DFT-r2SCAN run on SrCdOsO5 (C2/c) finished: mean atomic volume = 14 Å3/atom
DFT-r2SCAN run on BaSr2S4 (Immm, No. 71) finished: mean atomic volume = 29 Å3/atom